Computed values

At the DFT (r2SCAN) level, GaHf₂Si₃ (R-3m, no. 166) shows a formation enthalpy of -0.14 eV per atom.